Calculated properties

wurtzite aluminum nitride (P63mc, #186), substitutional iridium impurity at the aluminum site (IrAl), charge +2
functional: DFT (r2SCAN)
displacement of Ir from the lattice site: 0.20 Å